Crystal & Symmetry & Theory & Calculated band gap [eV] \\
\hline
Co3MnO8 & P63mc & HSE & 2.44 \\
monoclinic C13H12ClN3O3 & Cc, No. 9 & HSE & 3.30 \\
BaTaH7 & P21 & HSE & 2.03 \\
rhombohedral Na3P4 & R-3c, No. 167 & HSE & 2.09 \\
orthorhombic C5H4INO & Pna21, No. 33 & HSE & 4.29 \\
C13H11N3O3 & Pc & r2SCAN+rVV10 & 1.49 \\
K5SbO5 & C2 & HSE & 2.86 \\
C10H12AgF3N2O2 & P-1 & HSE & 3.81 \\
triclinic AgBF6Hg & P1, No. 1 & HSE & 3.86 \\
triclinic Br6NpSe4 & P-1, No. 2 & HSE & 1.22 \\
α-quartz-type boron phosphate & - & HSE & 9.35 \\
monoclinic As2La6S3Se & C2/m, No. 12 & HSE & 0.00 \\
monoclinic H6MnO6Ra2 & P21/c, No. 14 & HSE & 3.61 \\
orthorhombic BiSnTi6 & Amm2, No. 38 & r²SCAN & 0.00 \\
MoO2Br2 & Cc & GW (G0W0@r2SCAN) & 2.81 \\
trigonal Ag6Cl14Mn3 & P3, No. 143 & HSE & 0.00 \\